1. a-Si:H (10% H, H12Si108 cell), reaction Si-Si + NH3 → Si-NH2 + H-Si of one molecule with one Si-Si bond, for a typical Si–Si bond of 2.37 Å, with 4 Si neighbors on the attacked atom and 4 on the leaving atom, whose other bonds make angles of 90°, 96° and 116° with this bond: rev-vdW-DF2 on r²SCAN+rVV10 geometries (remark: barely checked against measurements; a learned potential made the glass; other bonds change too; probably about 0.2 eV too low, to judge by coupled cluster on molecules; the highest of 2 saddles; includes the molecule's move from another atom, where it may react more easily) ΔE‡ relative to the molecule's lowest minimum beside the bond 0.76 eV
2. unpassivated, adsorbate-free Si(001) surface, 2×1, reaction SnCl2(g) → SnCl2* (addition to dangling bonds; the Sn atom bridges the two sites) at neighbouring atoms of two dimers in one row (bare Ge and bare Ge), 2.36 nm² surface cell: RPBE//r²SCAN+rVV10 (remark: r2SCAN+rVV10 missed its lab check on barriers; a lower path may exist; other bonds change too; the saddle covers only part of the step; the saddle may be that of another motion) activation barrier from the adsorbed state 0.10 eV, ΔE‡ measured from the infinitely separated reactants -1.21 eV